DFT results

r2SCAN predicts that an In atom (bonded to 6 O at 2.07 to 2.29 Å) in amorphous In-Zn oxide (In:Zn = 2:1) (defect-free, quenched sample 8) (remark: such values missed their lab check, which had only other elements; a learned potential made the glass) has a ¹¹⁵In nuclear quadrupole coupling constant (C_Q) of 144 MHz and an asymmetry ηQ of the quadrupole coupling tensor of 0.48.

r2SCAN gives an In atom (bonded to 5 O; 3.71 Å from the defect) at interstitial H (charge -1; as H on metal; nearest metals Zn at 1.6 Å, In at 1.9 Å, Ga at 2.8 Å, In at 2.9 Å and Ga at 3.0 Å) in In-Ga-Zn oxide (amorphous, 4:1:1 metal atomic ratio) (remark: such values missed their lab check, which had only other elements; a learned potential made the glass; usually not the lowest form at this charge; includes a lasting rearrangement of the glass) a ¹¹⁵In nuclear quadrupole coupling constant (C_Q) of -260 MHz and an asymmetry ηQ of the quadrupole coupling tensor of 0.83.

r2SCAN gives an In atom (bonded to 5 O; 3.49 Å from the defect) at interstitial H (charge -1; as H on metal; nearest metals In at 1.9 Å, In at 1.9 Å, In at 3.2 Å, In at 3.2 Å and In at 3.5 Å) in amorphous In-Zn-O with In:Zn = 5:1 (remark: such values missed their lab check, which had only other elements; a learned potential made the glass; usually not the lowest form at this charge; includes a lasting rearrangement of the glass) a ¹¹⁵In nuclear quadrupole coupling constant (C_Q) of -296 MHz and an asymmetry ηQ of the quadrupole coupling tensor of 0.62.

r2SCAN gives an In atom (bonded to 6 O; to 7 O without the defect; 2.16 Å from the defect) at an O vacancy (charge +2; the missing O was bonded to 2 In and 1 Ga; nearest metals Ga at 2.0 Å, In at 2.2 Å, In at 2.6 Å, In at 3.0 Å and Ga at 3.4 Å) in amorphous In-Ga-O with In:Ga = 2:1 (remark: such values missed their lab check, which had only other elements; a learned potential made the glass) a ¹¹⁵In nuclear quadrupole coupling constant (C_Q) of -185 MHz and an asymmetry ηQ of the quadrupole coupling tensor of 0.43.